Simulation summary

Compound, Case, Theory, Remark, Radial force constant kr between Cr and each of its 4 nearest P neighbours [eV/Å²]
zinc-blende InP, "point defect Cr(In), neutral, 3 unpaired electrons", HSE06, "its small supercell probably lowers the symmetry; rough, as its electronic state depends on the k-points; rough, as an atom is too loosely held to be harmonic", 5.2